Within DD-RSH-CAM, a substitutional Na impurity at the Hf site in orthorhombic ordered Hf₀.₅Zr₀.₅O₂ [Cmmm] is found to have a distance from the Na atom to its nearest neighbour, O (charge -3) of 2.24 Å and a displacement of the Na atom from the lattice site (charge -3) of 0.00 Å.
Na on Ti's site in tetragonal BaTiO3 [P4mm] was studied in r2SCAN (remark: the perfect host is probably unstable at 0 K; this charge state isn't settled), where its distance from the Na atom to its nearest neighbour, O (charge 0) equals 2.05 Å, its displacement of the Na atom from the lattice site (charge 0) equals 0.44 Å, its distance from the Na atom to its nearest neighbour, O (charge -2) equals 2.18 Å and its displacement of the Na atom from the lattice site (charge -2) equals 0.11 Å.
Na at an interstitial site in alpha-TeO₂ [P4₁2₁2] was studied in HSE06 (remark: this charge state isn't settled), where its distance from the Na atom to its nearest neighbour, O (charge -1) equals 2.16 Å.
A substitutional Na impurity at the Cu site in cuprite Cu₂O was studied in HSE06, where its distance from the Na atom to its nearest neighbour, O (charge 0) equals 2.10 Å and its displacement of the Na atom from the lattice site (charge 0) equals 0.01 Å.